LDA (VWN) predicts that rock salt ZrN (remark: doubtful) has an average Fermi velocity of 10.35 10⁵ m/s.

PBEsol gives MnCoPtNi in Pmmm (-1.5% biaxial strain in the (100) plane) an average Fermi velocity of 2.603 10⁵ m/s, a largest on-site spin moment of 2.739 μ_B, an energy relative to the unstrained structure of 6.282 meV/atom and an average in-plane stress (tensile positive) of -5.778 GPa.

PBE gives SnGe in C2/m, monoclinic (+3% (010) biaxial strain) (remark: doubtful) an average Fermi velocity of 8.977 10⁵ m/s.

r2SCAN+SOC gives CuPtNb2 in P4/mmm, tetragonal (remark: doubtful) an average Fermi velocity of 3.218 10⁵ m/s.

optB88-vdW gives MoHfN2 in P-6m2, hexagonal (remark: doubtful) an average Fermi velocity of 2.795 10⁵ m/s.

PBE predicts that NbTaAsP in Imm2, orthorhombic (+2.4% equibiaxial strain in (001), other strain components zero) (remark: doubtful) has an average Fermi velocity of 3.090 10⁵ m/s.

PBE predicts that MgAl in Pm-3m (remark: doubtful) has an average Fermi velocity of 13.13 10⁵ m/s.

PBE gives Sn3Na in Pm-3m, cubic (under uniaxial strain of +2.4% in the [001] direction) (remark: doubtful) an average Fermi velocity of 6.962 10⁵ m/s.